Q: What does r²SCAN give for bcc Mo(211) with one adsorbed Al atom per cell (146 Å² surface cell)?
A: The mean Mo-Al bond length between added atoms and substrate is 2.85 Å.

Q: What does r²SCAN give for thin melt-quenched Al$_{2}$O$_{3}$ liner on bcc Mo(211) (layer of 51 atoms per nm², mean of 2 samples, 146 Å² surface cell) (remark: a learned potential made the layer)?
A: The mean Mo-Al bond length between added atoms and substrate is 2.92 Å and the mean Mo-O bond length between added atoms and substrate is 2.16 Å.